DFT results

1. low-density a-InGaZnO$_4$ (ρ = 5.53 g/cm³), O atom (bonded to 2 Ga and 1 Zn; 2.84 Å from the defect) at an O vacancy (charge +2; the missing O was bonded to 2 In and 1 Ga; nearest metals In at 2.1 Å, In at 2.5 Å, Ga at 2.6 Å, Ga at 3.2 Å and Zn at 3.6 Å): LAK on r²SCAN geometries (remark: such values missed their lab check; a learned potential made the glass; includes a lasting rearrangement of the glass) ¹⁷O quadrupole coupling C_Q (eQV_zz/h) 3.60 MHz